The reaction O-H* + Hf(MeCp)2Me2 → O-Hf(MeCp)2Me* + CH4 (Hf(MeCp)2Me2 = dimethylbis(methylcyclopentadienyl)hafnium) on amorphous MoO3 with 4.1 OH per nm² (a model of molybdenum's native oxide) (1.46 nm² cell, gas at 10 Pa) was studied in transition-state theory on r²SCAN+rVV10 (remark: this method missed its lab check on sticking probabilities; from a constrained structure, not a true saddle; one patch of a glass that a learned potential made; with estimated vibrations), where its log10(net TOF / s⁻¹) at 150 °C, without competing reactions equals 3.8, its log10(net TOF / s⁻¹) at 250 °C, without competing reactions equals 2.9, its log10(net TOF / s⁻¹) at 350 °C, without competing reactions equals 2.2 and its log10(net TOF / s⁻¹) at 450 °C, without competing reactions equals 1.7.

Within r²SCAN+rVV10, the reaction Ge-H* + HfCl4 → Ge-Cl* + HfHCl3 on Ge(100)-(2×1), with one H on each dimer atom (1.28 nm² cell) is found to have a Ge–Cl bond length of the newly formed bond in the product of 2.19 angstrom.

The reaction Hf(NMe2)4 → HfC8H24N4(H)* (in which the surface's O-H bond parts, with what it took from the surface in brackets; Hf(NMe2)4 = tetrakis(dimethylamido)hafnium) at a full inhibitor layer of butyltrihydroxysilane (bound by Si(nBu)(OH)3 + OH* → SiC4H11O3* + H2O; 4.2 per nm²) on a-HfO2 with an OH site density of 6.7 sites/nm² (1.19 nm² supercell) was studied in ωB97M-V//r²SCAN+rVV10 (remark: not checked against measurements; from a constrained structure, not a true saddle; one patch of a glass that a learned potential made; the reference layer relaxed to a lower form; the top may be a constrained point on the way into the layer), where its ΔE_TS (vs. separated reactants) equals -0.09 eV.

Within transition-state theory on rev-vdW-DF2//r²SCAN+rVV10, the reaction MoCl5 → MoCl4* + Cl* at a full inhibitor layer of (dimethylamino)trimethylsilane (bound by SiMe3(NMe2) → SiC3H9* + C2H6N*; 1.2 per nm²) on O-precovered W(110) (θ = 0.5 ML, threefold hollows, 2×1 structure) (cell footprint 1.70 nm², gas pressure set to 10 Pa) (remark: not checked against measurements; its electronic state is in doubt; the product can fall back, so it assumes a further step that takes 1 s; with estimated vibrations) is found to have a log10(net TOF / s⁻¹) at 250 °C, without competing reactions of 4.1, a log10(net TOF / s⁻¹) at 400 °C, without competing reactions of 1.8 and a log10(net TOF / s⁻¹) at 550 °C, without competing reactions of -1.0.